HSE06 on r2SCAN geometries predicts that an O atom (bonded to 2 In and 2 Zn; 3.27 Å from the defect) at an O vacancy (charge 0; the missing O was bonded to 3 In; nearest metals In at 1.6 Å, In at 2.0 Å, In at 2.4 Å, Zn at 3.1 Å and In at 3.5 Å) in amorphous In-Zn oxide (In:Zn = 2:1) (remark: such values missed their lab check; a learned potential made the glass) has a ¹⁷O NMR quadrupolar coupling parameter C_Q of -1.61 MHz.
LAK on r2SCAN geometries predicts that an O atom (bonded to 1 In and 3 Zn; 3.11 Å from the defect) at an O vacancy holding one H (charge +1; as H on metal; the missing O was bonded to 4 Zn; nearest metals Zn at 1.9 Å, Zn at 1.9 Å, Zn at 2.1 Å, Zn at 2.6 Å and Zn at 3.2 Å) in In-Zn-O in the amorphous phase (In:Zn at. ratio 1:5) (remark: such values missed their lab check; a learned potential made the glass; the sign means little, as η is near 1) has a ¹⁷O NMR quadrupolar coupling parameter C_Q of -1.99 MHz.
r2SCAN predicts that an O atom (bonded to 4 In; 2.62 Å from the defect) at interstitial H (charge -1; as H on metal; nearest metals In at 1.9 Å, In at 2.0 Å, In at 2.8 Å, Zn at 3.0 Å and In at 3.2 Å) in In-Zn-O in the amorphous phase (In:Zn at. ratio 5:1) (remark: such values missed their lab check; a learned potential made the glass; usually not the lowest form at this charge; includes a lasting rearrangement of the glass) has a ¹⁷O NMR quadrupolar coupling parameter C_Q of 2.64 MHz and an electric-field-gradient (EFG) asymmetry η of 0.49.
HSE06 on r2SCAN geometries gives an O atom (bonded to 2 In and 1 Zn; 3.02 Å from the defect) at an O vacancy holding one H (charge +1; as H on metal; the missing O was bonded to 1 In and 2 Ga; nearest metals Ga at 1.9 Å, In at 2.1 Å, Ga at 2.4 Å, Zn at 2.8 Å and In at 3.6 Å) in amorphous multicomponent oxide with In, Ga and Zn cations in a mole ratio of 1:2:1 (remark: such values missed their lab check; a learned potential made the glass) a ¹⁷O NMR quadrupolar coupling parameter C_Q of 6.28 MHz.
r2SCAN gives an O atom (bonded to 2 In, 1 Ga and 1 Zn; 2.84 Å from the defect) at an O vacancy holding one H (charge +1; as H on metal; the missing O was bonded to 1 Ga and 3 Zn; nearest metals Zn at 1.8 Å, Zn at 1.8 Å, Zn at 2.2 Å, Ga at 2.7 Å and Zn at 3.3 Å) in amorphous multicomponent oxide with In, Ga and Zn cations in a mole ratio of 1:1:2 (remark: such values missed their lab check; a learned potential made the glass) a ¹⁷O NMR quadrupolar coupling parameter C_Q of -3.34 MHz and an electric-field-gradient (EFG) asymmetry η of 0.49.
LAK on r2SCAN geometries gives an O atom (bonded to 2 In and 1 Ga; 3.25 Å from the defect) at an O vacancy (charge 0; the missing O was bonded to 3 In; nearest metals In at 1.6 Å, In at 1.9 Å, In at 2.3 Å, In at 3.3 Å and In at 3.5 Å) in amorphous In-Ga oxide (In:Ga = 2:1) (remark: such values missed their lab check; a learned potential made the glass) a ¹⁷O NMR quadrupolar coupling parameter C_Q of 4.52 MHz.
r2SCAN with semicore states predicts that an O atom (bonded to 3 In and 1 Zn at 2.06 to 2.26 Å) in amorphous multicomponent oxide with In, Ga and Zn cations in a mole ratio of 3:1:1 (defect-free, quenched sample 6) (remark: such values missed their lab check; a learned potential made the glass) has a ¹⁷O NMR quadrupolar coupling parameter C_Q of 2.18 MHz.
HSE06 on r2SCAN geometries gives an O atom (bonded to 2 In and 2 Zn; 2.86 Å from the defect) at an O vacancy holding one H (charge +1; as H on metal; the missing O was bonded to 1 In and 3 Zn; nearest metals Zn at 1.9 Å, Zn at 1.9 Å, In at 2.4 Å, Zn at 2.8 Å and In at 3.0 Å) in In-Zn-O in the amorphous phase (In:Zn at. ratio 1:2) (remark: such values missed their lab check; a learned potential made the glass; includes a lasting rearrangement of the glass) a ¹⁷O NMR quadrupolar coupling parameter C_Q of -3.29 MHz.
LAK on r2SCAN geometries predicts that an O atom (bonded to 3 In and 1 Ga at 1.89 to 2.36 Å) in amorphous multicomponent oxide with In, Ga and Zn cations in a mole ratio of 3:2:1 (defect-free, quenched sample 5) (remark: such values missed their lab check; a learned potential made the glass) has a ¹⁷O NMR quadrupolar coupling parameter C_Q of 2.84 MHz.
LAK on r2SCAN geometries gives an O atom (bonded to 1 Ga and 3 Zn at 1.82 to 2.23 Å) in amorphous multicomponent oxide with In, Ga and Zn cations in a mole ratio of 2:1:3 (defect-free, quenched sample 5) (remark: such values missed their lab check; a learned potential made the glass) a ¹⁷O NMR quadrupolar coupling parameter C_Q of -2.38 MHz.
r2SCAN predicts that an O atom (bonded to 2 In and 1 Ga; 3.89 Å from the defect) at interstitial H (charge -1; as H on metal; nearest metals Zn at 1.8 Å, In at 1.8 Å, Zn at 3.2 Å, Ga at 3.4 Å and Ga at 3.7 Å) in amorphous In-Ga-Zn oxide (In:Ga:Zn = 4:1:1) (remark: such values missed their lab check; a learned potential made the glass; usually not the lowest form at this charge; includes a lasting rearrangement of the glass) has a ¹⁷O NMR quadrupolar coupling parameter C_Q of 5.42 MHz and an electric-field-gradient (EFG) asymmetry η of 0.07.
LAK on r2SCAN geometries gives an O atom (bonded to 3 Ga; 3.22 Å from the defect) at an O vacancy holding one H (charge +1; as H on metal; the missing O was bonded to 3 Ga; nearest metals Ga at 1.8 Å, Ga at 2.0 Å, Ga at 2.1 Å, Ga at 3.1 Å and Ga at 3.6 Å) in In-Ga-O in the amorphous phase (In:Ga at. ratio 1:5) (remark: such values missed their lab check; a learned potential made the glass) a ¹⁷O NMR quadrupolar coupling parameter C_Q of 5.56 MHz.
LAK on r2SCAN geometries gives an O atom (bonded to 2 In and 1 Ga; 2.92 Å from the defect) at an O vacancy (charge 0; the missing O was bonded to 4 In; nearest metals In at 1.8 Å, In at 2.0 Å, In at 2.4 Å, In at 2.6 Å and In at 3.3 Å) in In-Ga-O in the amorphous phase (In:Ga at. ratio 3:1) (remark: such values missed their lab check; a learned potential made the glass; it may ionize in a larger cell) a ¹⁷O NMR quadrupolar coupling parameter C_Q of 3.94 MHz.
HSE06 on r2SCAN geometries predicts that an O atom (bonded to 1 In and 2 Ga; 3.03 Å from the defect) at an O vacancy (charge 0; the missing O was bonded to 3 Ga; nearest metals Ga at 1.4 Å, Ga at 1.7 Å, Ga at 2.4 Å, Ga at 3.5 Å and In at 3.6 Å) in amorphous In-Ga-Zn oxide (In:Ga:Zn = 1:4:1) (remark: such values missed their lab check; a learned potential made the glass) has a ¹⁷O NMR quadrupolar coupling parameter C_Q of 5.55 MHz.
r2SCAN predicts that an O atom (bonded to 1 In and 3 Zn; 3.37 Å from the defect) at an O vacancy (charge +2; the missing O was bonded to 1 In and 2 Zn; nearest metals Zn at 2.2 Å, In at 2.2 Å, Zn at 2.2 Å, Zn at 2.5 Å and Zn at 2.8 Å) in In-Zn-O in the amorphous phase (In:Zn at. ratio 1:3) (remark: such values missed their lab check; a learned potential made the glass) has a ¹⁷O NMR quadrupolar coupling parameter C_Q of -1.69 MHz and an electric-field-gradient (EFG) asymmetry η of 0.88.
LAK on r2SCAN geometries gives an O atom (of a hydroxyl; neighbours Ga at 1.89 Å (which has 4 O), Zn at 2.02 Å (4 O), Zn at 2.20 Å (5 O); H at 1.007 Å; 1.01 Å from the defect) at interstitial H (charge +1; as a hydroxyl; nearest metals Ga at 2.4 Å, Zn at 2.5 Å, Zn at 2.5 Å, Ga at 2.6 Å and Ga at 2.8 Å) in amorphous Ga-Zn oxide (Ga:Zn = 5:1) (remark: such values missed their lab check; a learned potential made the glass) a ¹⁷O NMR quadrupolar coupling parameter C_Q of -3.81 MHz and an electric-field-gradient (EFG) asymmetry η of 0.55.